hexagonal Ti2AgCuAl2 (P-6m2) by DFT-PBEsol => formation energy from the elements -0.24 eV atom⁻¹
AgPN2 (I-42d) by r²SCAN+rVV10 => formation energy from the elements -0.23 eV atom⁻¹
monoclinic Ga7Sn3 (C2/m) by DFT-PBEsol => formation energy from the elements 0.03 eV atom⁻¹
orthorhombic AuBiOTe (Cmme) by DFT (LDA) (remark: doubtful: it includes the strain energy of another functional's geometry) => formation energy from the elements -0.64 eV atom⁻¹
cubic CaMgLaGa (F-43m) by DFT-r2SCAN => formation energy from the elements -0.35 eV atom⁻¹
La3Ga2 (I4/mmm) by DFT-PBEsol => formation energy from the elements -0.43 eV atom⁻¹
Cd2Ge2P3Sb (C2) by PBEsol+D3 (remark: doubtful: it includes the strain energy of another functional's geometry) => formation energy from the elements -0.01 eV atom⁻¹
orthorhombic ScZr3N4 (Cmmm) by DFT-PBEsol => formation energy from the elements -2.00 eV atom⁻¹
rhombohedral BaCaTe2 (R3m) by RPA@r²SCAN => formation energy from the elements -1.91 eV atom⁻¹
Pb3Sn3S4Se2 (P3m1) by DFT-HSE06 (remark: doubtful: it includes the strain energy of another functional's geometry) => formation energy from the elements -0.45 eV atom⁻¹
NiCu2Si (I-4m2) by DFT-HSE06 (remark: doubtful: it includes the strain energy of another functional's geometry) => formation energy from the elements -0.17 eV atom⁻¹
tetragonal LaIr2Al2B (P4/mmm) by DFT-PBEsol => formation energy from the elements -0.66 eV atom⁻¹
Mg2Zn4S2TeSe3 (C2) by DFT-r2SCAN => formation energy from the elements -1.03 eV atom⁻¹
trigonal BaMg2P2 (P-3m1) by DFT (LDA) => formation energy from the elements -0.98 eV atom⁻¹
Na2ZrCl6 (R-3) by DFT-r2SCAN (remark: doubtful: it includes the strain energy of another functional's geometry) => formation energy from the elements -2.13 eV atom⁻¹; vs experiment: Na2ZrCl6 (P-3m1): formation enthalpy = -1835 kJ/mol (298 K)
orthorhombic Ca2AsSb2 (Immm) by MACE-MPA-0 (machine-learned potential) => formation energy from the elements -0.74 eV atom⁻¹
monoclinic Y2ScPt6Pd3 (C2/m) by DFT-PBEsol => formation energy from the elements -0.96 eV atom⁻¹
MgSnSe2 (P3m1) by SevenNet-l3i5 (machine-learned potential) => formation energy from the elements -0.75 eV atom⁻¹
trigonal AlSnO3 (P-31m) by DFT-PBEsol => formation energy from the elements -2.23 eV atom⁻¹
rhombohedral CsBiIn2Br6 (R3) by DFT-HSE06 => formation energy from the elements -1.05 eV atom⁻¹
YScZnNi (F-43m) by DFT-r2SCAN => formation energy from the elements -0.36 eV atom⁻¹
PbCd5Te2S4 (P1) by SOGGA => formation energy from the elements -0.43 eV atom⁻¹
monoclinic Ba4As2ClBr (P2/m) by r²SCAN+rVV10+SOC => formation energy from the elements -2.00 eV atom⁻¹
rhombohedral ScCuS2 (R-3m) by RPA@r²SCAN => formation energy from the elements -1.49 eV atom⁻¹